Calculated properties

Crystal  System  Theory  Remark  Isotropic elastic dipole (positive for lattice expansion) [eV]
face-centered cubic Ir  In at a substitutional site  r2SCAN  the same calculation in PBEsol missed its lab check  11.0